{"compound": "K3Na4Mn12Ga4As12Te4", "space_group": "P-3m1", "system": "(0001) surface", "method": "r²SCAN", "work function [eV]": 1.68}
{"compound": "K3Ba4Mn12Ga4As16 (10-10)", "space_group": "P-3m1, #164", "method": "r²SCAN", "work function [eV]": 2.72}
{"compound": "Y5ZnSb4 (3 1 0)", "space_group": "I4/m, #87", "method": "r²SCAN", "work function [eV]": 3.87}
{"compound": "TlGe2Te3 (2-1-12)", "space_group": "P-31m, #162", "method": "r2SCAN+rVV10", "work function [eV]": 4.66}